* BaSrS2 in R-3m, compare: mixture: DFT-LDA DFT-LDA bandgap Eg 1.96 eV
* CdSbS2Cl in Pnma: r2SCAN meta-GGA bulk modulus K 36 GPa
* Ca3IrO6 in R-3c: r2SCAN meta-GGA cell volume per atom 13.4 Å³ per atom
* Cs2NaTaTe4 in I-4: r²SCAN+rVV10 total magnetic moment per atom 0.00 μB per atom
* mercuric chromate in Cmcm: r2SCAN meta-GGA E_f -1.32 eV atom⁻¹
* Cl5FMn3 in P-1: r²SCAN+U+rVV10 max. atomic moment 4.42 Bohr magnetons, net magnetization 0.64 T, lowest energy among non-FM spin configurations, referenced to FM -11 meV per magnetic atom
* KCoF4 in R3m: HSE06 hybrid DFT theoretical bandgap energy 2.97 eV
* manganese vanadium oxide (Mn2V3O8) in P63mc: r²SCAN+U cell volume per atom 11.0 Å³ per atom
* VB3 in R-3m: DFT (PBE) E_f -0.51 eV atom⁻¹
* As5BiSi4 in Cm: r²SCAN+rVV10 calculated density 4.58 g/cm3, E_hull (compound itself excluded from the hull) 51 meV/atom, cohesive energy 3.76 eV atom⁻¹
* europium thioaluminate in Cccm: r2SCAN meta-GGA E_f -1.66 eV atom⁻¹
* erbium yttrium chloride (ErYCl6) in P-3: r2SCAN meta-GGA (remark: 4f moments left out) total magnetic moment per atom 0.00 μB per atom
* cobalt trifluoride in R-3c: r2SCAN meta-GGA calculated density 4.01 g/cm3, E_hull (compound itself excluded from the hull) -138 meV/atom, cohesive energy 4.00 eV atom⁻¹ [observed: density = 3.88 g/cm³ (hexagonal), cohesive energy = 3.77 eV per atom (heats of formation)]
* calcium gadolinium copper germanide (CaGdCu2Ge2) in P-3m1: r2SCAN meta-GGA max. atomic moment 7.08 Bohr magnetons, net magnetization 0.00 T, magnitude of the spin polarization at the Fermi level 0.0 %, lowest energy among non-FM spin configurations, referenced to FM -6 meV per magnetic atom
* β-copper pyroarsenate: vdW-DF3-opt2 total magnetic moment per atom 0.00 μB per atom
* NaMgFeF6 in P-31c: r²SCAN+U max. atomic moment 4.13 Bohr magnetons, net magnetization 0.00 T, lowest energy among non-FM spin configurations, referenced to FM -1 meV per magnetic atom